## unsupported 2-cation-layer ZrO2 (110) slab cleaved from the tetragonal P42/nmc phase, orientation given for a 3.6 × 3.6 × 5.2 Å bulk cell, each surface carrying 2 adsorbed H2O per 26 Å²
r2SCAN+rVV10 results
remark: not checked against measurements
surface stress along the cell's 5.08 Å edge (positive if tensile): -0.54 N/m
surface stress perpendicular to the cell's 5.08 Å edge (positive if tensile): -0.50 N/m
magnitude of the shear surface stress along the cell's 5.08 Å edge: 0.01 N/m